DFT results

r2SCAN+rVV10 run on ZnSe(110)/SrTiO3(110) interface finished: work of separation (WoS) = 1.04 J/m2, d_min (film–substrate) = 2.01 Å, potential step due to the interface dipole = 1.57 eV
r2SCAN+rVV10 with HSE06 band edges run on BN/WSi2N4 heterobilayer finished: band offset CBM(BN) − CBM(WSi2N4) = 1.90 eV
r2SCAN+rVV10 with HSE06 band edges run on film of Ga2AsP(100) [zincblende (110)] on AgCuS(010) finished: band offset VBM(Ga2AsP) − VBM(AgCuS) = -0.129 eV, band offset CBM(Ga2AsP) − CBM(AgCuS) = 0.502 eV
r2SCAN+rVV10 run on MgF2(110)/Si(111) interface, lattice match 3 finished: d_min (film–substrate) = 1.87 Å
r2SCAN+rVV10 run on TiSe(10-10)/Ta2Se(001) interface finished: work of separation (WoS) = 0.565 J/m2, d_min (film–substrate) = 3.06 Å, work function difference (TiSe minus Ta2Se) = 0.206 eV
r2SCAN+rVV10 run on I4/mmm Hf3Te2(001) on P-3m1 HfS2(0001) (remark: this method failed a lab check: work of separation) finished: work of separation (WoS) = 0.324 J/m2
r2SCAN+rVV10 run on Pm-3m TiRu(110) on R-3m RbDyO2(10-14), fit 2 (remark: this method failed a lab check: work of separation) finished: work of separation (WoS) = 1.21 J/m2
r2SCAN+rVV10 run on PbSe(100)/Ba2ZnAs2(010) interface finished: work of separation (WoS) = 0.673 J/m2, d_min (film–substrate) = 2.97 Å, potential step due to the interface dipole = 1.30 eV
r2SCAN+rVV10 with HSE06 band edges run on film of BaAu2O4(100) on 4H SiC(10-10) finished: band offset VBM(BaAu2O4) − VBM(SiC) = -0.700 eV, band offset CBM(BaAu2O4) − CBM(SiC) = -0.836 eV
r2SCAN+rVV10 with HSE06 band edges run on ZnPS3/SnS heterobilayer finished: band offset CBM(ZnPS3) − CBM(SnS) = -0.389 eV
r2SCAN+rVV10 with HSE06 band edges run on R-3m RbLuS2(0001) on F-43m GaP(110), fit 3 finished: band offset VBM(RbLuS2) − VBM(GaP) = 1.16 eV, band offset CBM(RbLuS2) − CBM(GaP) = 2.18 eV
r2SCAN+rVV10 run on Zr(10-11)/NaRhO2(10-14) interface, lattice match 3 (remark: this method failed a lab check: work of separation) finished: work of separation (WoS) = 4.11 J/m2